First-principles data

According to LAK on r2SCAN geometries, a Zn atom (bonded to 4 O at 1.87 to 2.13 Å) in amorphous InGaZnO4 (cooled at 270 K/ps) (defect-free, quenched sample 5) (remark: such values missed their lab check; a learned potential made the glass) has a QCC C_Q for Zn-67 of 25.5 MHz.